When a nanosheet of TaMo₃Se₈ is calculated with PBEsol+SOC, the density of states within about 0.2 eV of the Fermi level is 0.413 states/eV per atom.

We ran PBEsol on B2 CdAu and found that its density of states within about 0.2 eV of the Fermi level is 0.235 states/eV per atom and its mean Fermi velocity is 15.98 10⁵ m/s.

When α-Ti (P63/mmc) is calculated with LDA, the density of states within about 0.2 eV of the Fermi level is 1.134 states/eV per atom.

We ran LDA+SOC on LaCu₂ (P6/mmm, hexagonal) and found that its density of states within about 0.2 eV of the Fermi level is 0.610 states/eV per atom and its mean Fermi velocity is 5.385 10⁵ m/s.

We ran SCAN on Ta₂HfN₃ (P-6, hexagonal) and found that its density of states within about 0.2 eV of the Fermi level is 0.217 states/eV per atom.

When 1T-TiTe₂ (P-3m1, trigonal) is calculated with LDA+SOC, the density of states within about 0.2 eV of the Fermi level is 0.513 states/eV per atom and the mean Fermi velocity is 4.205 10⁵ m/s.

We ran LAK on SiNbAlC (P-3m1) and found that its density of states within about 0.2 eV of the Fermi level is 0.380 states/eV per atom.

When VSn₂S₆ (P-3m1, trigonal) ((0001) biaxial strain, ε∥ = +2%, ε⊥ = 0) is calculated with LDA, the density of states within about 0.2 eV of the Fermi level is 0.385 states/eV per atom, the spin polarisation near the Fermi level is 83.40 % and the largest spin moment on one atom is 1.492 μB.

When ZrCr₄N₅ (I4/mmm, tetragonal) (constrained to the ZrTi₄N₅ lattice) is calculated with LDA, the density of states within about 0.2 eV of the Fermi level is 0.825 states/eV per atom, the spin polarisation near the Fermi level is 30.82 % and the largest spin moment on one atom is 1.936 μB.

We ran PBE on Co₂Pt₂PdNi (C2/m, monoclinic) (+0.5% (001) biaxial strain) and found that its density of states within about 0.2 eV of the Fermi level is 1.102 states/eV per atom, its spin polarisation near the Fermi level is -60.37 %, its largest spin moment on one atom is 1.942 μB, its energy relative to the unstrained cell is 0.664 meV/atom and its mean in-plane stress, positive in tension is 1.605 GPa.

When TiWO5 (Amm2) (-0.75% biaxial strain in the (100) plane) is calculated with PBE, the density of states within about 0.2 eV of the Fermi level is 0.085 states/eV per atom, the energy relative to the unstrained cell is 2.530 meV/atom and the mean in-plane stress, positive in tension is -3.679 GPa.

We ran rev-vdW-DF2 on VSnSSe3 (P3m1) (on the lattice of VPtSSe3) and found that its density of states within about 0.2 eV of the Fermi level is 0.508 states/eV per atom, its spin polarisation near the Fermi level is 73.85 % and its largest spin moment on one atom is 1.309 μB.